{"formula": "PrNi2As2", "sg": "P4/nmm", "xc": "r2SCAN", "energy of formation [eV per atom]": -0.9}
{"formula": "LuNbO6Ti", "sg": "P3, trigonal", "xc": "HSE06", "volume [Å³ per atom]": 12}
{"formula": "PtSiTi", "sg": "F-43m, cubic", "xc": "r2SCAN", "energy of formation [eV per atom]": -1.1}
{"formula": "PtTiZn2", "sg": "F-43m, cubic", "xc": "r²SCAN+rVV10", "density [g/cm³]": 10.79, "cohesive energy [eV/atom]": 4.20, "states at Fermi level [per eV per atom]": 0.367}
{"formula": "CsZnIn2Sb3", "sg": "P42/mmc", "xc": "r²SCAN+rVV10", "density [g/cm³]": 5.36, "energy above competing phases [meV/atom]": 17, "cohesive energy [eV/atom]": 2.63}
{"formula": "RhPt2Bi2Te2", "sg": "R3m", "xc": "r²SCAN+rVV10", "net moment [μB per atom]": 0.0}
{"formula": "GeI3Na", "sg": "R3c, rhombohedral", "xc": "r²SCAN+rVV10", "density [g/cm³]": 4.36, "cohesive energy [eV/atom]": 2.64}
{"formula": "CuLi3S2", "sg": "P-4m2, tetragonal", "case": "temperature: 300, doping: 19", "xc": "r2SCAN", "conductivity mass with 10¹⁹ electrons per cm³ at 300 K [mₑ]": 0.39, "complexity factor with 10¹⁹ electrons per cm³ at 300 K": 1.8, "peak power factor with electrons at 300 K for 10 fs [μW/(cm K²)]": 10.1, "peak power factor with electrons at 300 K for 10 fs along the best axis [μW/(cm K²)]": 10.2, "ratio of the best axis's peak power factor with electrons at 300 K to the worst axis's at that doping": 1.0, "conductivity mass with 10¹⁹ holes per cm³ at 300 K [mₑ]": 1.38}